Calculated properties

At the DFT (r2SCAN) level, an In atom (bonded to 6 O; 3.60 Å from the defect) at an O vacancy holding two H (charge 0; as two H on metals; the missing O was bonded to 3 In and 1 Zn; nearest metals In at 2.1 Å, In at 2.1 Å, In at 2.1 Å, In at 3.3 Å and In at 3.8 Å) in amorphous In-Ga-Zn oxide (In:Ga:Zn = 4:1:1) (remark: such values missed their lab check, which had only other elements; a learned potential made the glass; includes a lasting rearrangement of the glass) shows a ¹¹⁵In C_Q of 75 MHz and an electric-field-gradient (EFG) asymmetry η of 0.30.